Simulation summary

r2SCAN run on half-Heusler MnPdSb finished: θD from elastic constants = 240.7 K
PBEsol run on VMn2Sn (Fm-3m) finished: θD from elastic constants = 461.4 K
r2SCAN+rVV10 run on Ga2AlP2Sb (P3m1) finished: θD from elastic constants = 380.6 K
SevenNet-0 (machine-learned potential) run on CoCu (R-3m) finished: θD from elastic constants = 354.5 K